DFT results

Q: What does DFT (PBEsol) give for the (100) face of umangite (Cu3Se2) (t_film = 6.2 Å)?
A: The mean distance to the nearest neighbour is 2.322 Å, the distance between the film's outermost nuclei is 5.954 Å and the shortest distance between two atoms is 2.301 Å.

Task: estimate the DFT (PBE) result for the (100) face of Cd2ZnTe3 (I-4m2) (t_film = 9.1 Å).
Answer: mean distance to the nearest neighbour 2.725 Å, distance between the film's outermost nuclei 7.389 Å and shortest distance between two atoms 2.624 Å

Q: What does DFT (PBE) give for the (0001) face of C40 CrSi2 (P6_222) (t_film = 10.6 Å) (remark: doubtful)?
A: The mean distance to the nearest neighbour is 2.407 Å, the distance between the film's outermost nuclei is 8.582 Å and the shortest distance between two atoms is 2.340 Å.

Task: estimate the DFT (PBEsol) result for the (11-20) face of GaN (t_film = 8.0 Å).
Answer: mean distance to the nearest neighbour 1.895 Å, distance between the film's outermost nuclei 6.401 Å and shortest distance between two atoms 1.836 Å